Simulation summary

- amorphous Ga-Zn-O with Ga:Zn = 5:1, pristine structure: LAK ΔSCF on r²SCAN geometries (remark: such values missed their lab check; a learned potential made the glass) change in the mean binding-energy difference O 1s less Zn 2p (relative to crystalline ZnO, highest of 8 quenched samples) 0.13 eV, scatter (1σ) of the change in the mean binding-energy difference O 1s less Zn 2p (over 8 quenched samples) 0.09 eV